DFT results

According to scalar-relativistic MP2, an isolated Pt⁰–Au⁰ atom pair (lowest state found, impact parameter b = 0, vs. E_cm) (remark: not checked against measurements; lacks spin-orbit coupling, which matters here) has an apsis of the collision at 1 eV of 1.962 Å, an apsis of the collision at 3 eV of 1.886 Å, an apsis of the collision at 10 eV of 1.731 Å, an apsis of the collision at 30 eV of 1.531 Å and an apsis of the collision at 100 eV of 1.275 Å.
At the scalar-relativistic CCSD(T) level, an isolated C⁰–Pb⁰ atom pair (lowest state found, impact parameter b = 0, vs. E_cm) (remark: not checked against measurements; lacks spin-orbit coupling, which matters here) shows an apsis of the collision at 1 eV of 1.580 Å, an apsis of the collision at 3 eV of 1.502 Å, an apsis of the collision at 10 eV of 1.347 Å, an apsis of the collision at 30 eV of 1.147 Å and an apsis of the collision at 100 eV of 0.895 Å.
At the scalar-relativistic ωB97M-V level, an isolated Sc⁰–Pb⁰ atom pair (lowest state found, impact parameter b = 0, vs. E_cm) (remark: not checked against measurements) shows an apsis of the collision at 300 eV of 0.895 Å, an apsis of the collision at 1000 eV of 0.649 Å and an apsis of the collision at 3000 eV of 0.4591 Å.
According to scalar-relativistic r2SCAN, an isolated pair of neutral Be and Se atoms (lowest electronic state found, head-on collision, by centre-of-mass energy) (remark: not checked against measurements) has an apsis of the collision at 1000 eV of 0.3188 Å and an apsis of the collision at 3000 eV of 0.1903 Å.
According to scalar-relativistic ωB97M-V, an isolated O⁰–Os⁰ atom pair (lowest state found, impact parameter b = 0, vs. E_cm) (remark: not checked against measurements) has an apsis of the collision at 300 eV of 0.680 Å, an apsis of the collision at 1000 eV of 0.4828 Å and an apsis of the collision at 3000 eV of 0.328 Å.
According to scalar-relativistic r2SCAN, an isolated Zn⁰–W⁰ atom pair (lowest state found, impact parameter b = 0, vs. E_cm) (remark: not checked against measurements; lacks spin-orbit coupling, which matters here) has an apsis of the collision at 1 eV of 2.057 Å, an apsis of the collision at 3 eV of 1.897 Å, an apsis of the collision at 10 eV of 1.644 Å, an apsis of the collision at 30 eV of 1.378 Å and an apsis of the collision at 100 eV of 1.103 Å.
At the scalar-relativistic LDA level, an isolated S⁰–Cs⁰ atom pair (lowest state found, impact parameter b = 0, vs. E_cm) (remark: not checked against measurements) shows an apsis of the collision at 1 eV of 1.959 Å, an apsis of the collision at 3 eV of 1.863 Å, an apsis of the collision at 10 eV of 1.667 Å, an apsis of the collision at 30 eV of 1.426 Å, an apsis of the collision at 100 eV of 1.133 Å and an apsis of the collision at 300 eV of 0.842 Å.
According to scalar-relativistic LDA, an isolated Cu⁰–In⁰ atom pair (lowest state found, impact parameter b = 0, vs. E_cm) (remark: not checked against measurements) has an apsis of the collision at 1 eV of 1.808 Å, an apsis of the collision at 3 eV of 1.724 Å, an apsis of the collision at 10 eV of 1.559 Å, an apsis of the collision at 30 eV of 1.350 Å, an apsis of the collision at 100 eV of 1.096 Å and an apsis of the collision at 300 eV of 0.858 Å.
At the scalar-relativistic PBE0 level, an isolated O⁰–F⁰ atom pair (lowest state found, impact parameter b = 0, vs. E_cm) (remark: not checked against measurements) shows an apsis of the collision at 1 eV of 1.047 Å, an apsis of the collision at 3 eV of 0.997 Å, an apsis of the collision at 10 eV of 0.896 Å, an apsis of the collision at 100 eV of 0.591 Å, an apsis of the collision at 300 eV of 0.4315 Å and an apsis of the collision at 1000 eV of 0.2652 Å.
At the scalar-relativistic LDA level, an isolated Na⁰–Sr⁰ atom pair (lowest state found, impact parameter b = 0, vs. E_cm) (remark: not checked against measurements) shows an apsis of the collision at 1000 eV of 0.4761 Å and an apsis of the collision at 3000 eV of 0.3108 Å.
According to scalar-relativistic MP2, an isolated Co⁰–Br⁰ atom pair (lowest state found, impact parameter b = 0, vs. E_cm) (remark: not checked against measurements) has an apsis of the collision at 1 eV of 1.656 Å, an apsis of the collision at 3 eV of 1.587 Å, an apsis of the collision at 10 eV of 1.442 Å, an apsis of the collision at 30 eV of 1.243 Å, an apsis of the collision at 100 eV of 0.998 Å and an apsis of the collision at 300 eV of 0.793 Å.
According to scalar-relativistic PBE0, an isolated Ti⁰–Fe⁰ atom pair (lowest state found, impact parameter b = 0, vs. E_cm) (remark: not checked against measurements) has an apsis of the collision at 1000 eV of 0.507 Å and an apsis of the collision at 3000 eV of 0.3409 Å.